Computed values

| Crystal | Symmetry | Case | Theory | Calculated band gap [eV] |
|---|---|---|---|---|
| Cd2TeSe | Cm | +3% uniaxial strain along [010] | HSE06@PBE | 1.1 |